Crystal	Case	Method	Remark	Result
near-interfacial V_O in an amorphous Al2O3/In3GaZn2O8 bilayer, both layers amorphous	site with 3 In and 1 Zn neighbors in amorphous In3GaZn2O8, 5.4 Å away from interface 1	TASK	one site in one model; a metastable level in HSE06; the glass itself may hold the carrier; a nearby site is lower; a lower state of another sort isn't counted; a charge may be bound only by the small cell; a lower structure may be missing; the same calculation in HSE06 missed its lab check	transition level above valence band of amorphous In3GaZn2O8 (+2/+1) 2.03 eV
near-interfacial V_O in an amorphous HfO2/In3GaZn2O8 bilayer, both layers amorphous	site with 1 Hf and 3 In neighbors in amorphous In3GaZn2O8, 0.7 Å away from interface 2	HISS	one site in one model; the glass itself may hold the carrier; not converged with the cell's size; a lower structure may be missing; the same calculation in HSE06 missed its lab check	transition level above valence band of amorphous In3GaZn2O8 (+2/0) 3.13 eV